First-principles data

Calculations on a bismuth dopant on a sulfur site (site 1 of 2) in discandium trisulfide (Fddd, #70) (1/24 substitution) with DFT-r2SCAN yield a substitutional energy of 4.12 eV.
With DFT-r2SCAN, we obtain for the (11-20) surface of Al$_2$In$_3$N$_4$As (R3m, #160) (5.3 Å thick layer) an electron affinity of 4.52 eV.
Calculations on a sheet of Mo2SSe2Te (Cm) (4 layers) with mTASK yield a calculated minimum direct band gap of 0.930 eV.
Calculations on a titanium dopant on a molybdenum site (next to 4 Mo, 2 Ta and 2 W) in Mo$_3$W$_3$Ta$_2$ (Pmm2, #25) (1/12 substitution) with r²SCAN+SOC yield a density of states N(E) averaged over approximately E$_F$ ± 0.4 eV of 0.496 states/eV per atom.
Calculations on a tungsten dopant on a titanium site in Cu3Au-type Pt$_3$Ti (1/8 substitution) with AM05 (remark: doubtful) yield a density of states N(E) averaged over approximately E$_F$ ± 0.4 eV of 0.925 states/eV per atom.
With DFT-r2SCAN, we obtain for a gallium dopant on an aluminum site (site 1 of 6) in Al$_{12}$Nb$_3$Ta (P2/m, #10) (1/24 substitution) a substitutional energy of 0.10 eV.
With DFT-HSE06, we obtain for Al substituting for Ge (site 1 of 2) in Ti2Ge (P31m) (1 in 9) a substitutional energy of 1.77 eV.
Calculations on the (110) surface of Ti$_3$Se$_4$ (C2/m, #12) (10.0 Å thick layer) with PBEsol+DMFT yield a maximum PM-phase persistent d-shell moment of 0.465 μ_B, an instantaneous d-shell moment (maximum over sites) of 1.624 μ_B and a quasiparticle mass enhancement factor m*/m$_b$ of 1.421.
Calculations on the (11-20) surface of HfTaSi2C4 (P3m1) (6.5 Å film) with DFT-r2SCAN yield an average nearest-neighbor distance of 1.913 Å, a z$_{max}$ − z$_{min}$ of the slab's atomic positions of 5.463 Å and a minimum nearest-neighbour distance of 1.791 Å.
Calculations on a neutral O interstitial in Sc2S (P4/nmm) (24-atom cell) with DFT-r2SCAN yield a density of states N(E) averaged over approximately E$_F$ ± 0.4 eV of 0.727 states/eV per atom.
With DFT-r2SCAN, we obtain for the (10-10) surface of Sc$_2$SbS (R-3m, #166) (9.9 Å thick layer) an average nearest-neighbor distance of 2.608 Å, a z$_{max}$ − z$_{min}$ of the slab's atomic positions of 10.54 Å and a minimum nearest-neighbour distance of 2.473 Å.
Calculations on Hg$_3$MgSeTe$_3$ (Pmm2, #25) with DFT-PBEsol yield a bulk modulus of 42 GPa.
Calculations on Ca substituting for Na in Na2MgH4Se2O10 (P-1) (1 in 4) with DFT-r2SCAN yield a net spin magnetisation per cell of 1 μ_B and a max. atomic spin moment m$_s$ of 0.391 μ_B.
Calculations on a neutral platinum vacancy in AlPt$_2$Mg (I4/mmm, #139) (32 atoms/cell) with optB88-vdW yield a density of states N(E) averaged over approximately E$_F$ ± 0.4 eV of 0.312 states/eV per atom.
With DFT (LDA), we obtain for Ti$_4$C$_3$O (R-3m, #166) a density of states N(E) averaged over approximately E$_F$ ± 0.4 eV of 0.398 states/eV per atom.
With TASK, we obtain for a neutral nitrogen antisite on the bromine site in Ba$_2$CN$_2$BrI (Cm, #8) (28 atoms/cell) a net spin magnetisation per cell of 1.998 μ_B.